Calculated properties

Compound, Space group, Theory, Density of states at the Fermi level with spin-orbit coupling [per eV per atom]
Pt3Ga, P4/mbm, DFT (r2SCAN), 0.56